First-principles data

Crystal; Case; Method; In-Sb Wiberg bond order (bond to the leaving group); IAO atomic charge at the In centre [e]; Charge of the departing Sb atom in the intrinsic atomic orbital basis [e]; In-O WBO (bond being formed)
TS-1 of the aqueous oxidation of the In–Sb bond of InCl₂(H₂O)–SbH₂ (cluster representing InSb) by H₂O₂; "3 further explicit waters, etchant at 1 mol/L, multistep oxidation; at this point: In-O forms and 2 H transfers"; ωB97M-V/SMD//B3LYP-D4; 0.95; 0.95; 0.10; 0.28